DFT results

AlGaN2 [Cm] | DFT-PBE | elastic Debye temperature: 724.8 K
cesium sodium tantalum sulfide Cs₂NaTaS₄ [Fddd] | DFT-PBE | hole mass (harmonic mean over directions): 3.019 m_e
tantalum niobium tungsten carbide TaNb₂WC₂ [P3m1], neutral Ta vacancy, 24-atom supercell | DFT-PBE | mean outward shift of the defect site's first shell of neighbours: 0.051 Å | largest shift of a host atom: 0.093 Å
copper mercury sulfide CuHg₃S₄ [Pmm2] | PET-MAD-S 1.6 (machine-learned potential) | shear modulus (Hill average): 15.10 GPa | Young's modulus (Hill average): 41.75 GPa